First-principles data

| Compound | Space group | Method | Formation energy per atom [eV/atom] |
|---|---|---|---|
| Cd2PbO4 | Pbam, no. 55 | r2SCAN | -1.20 |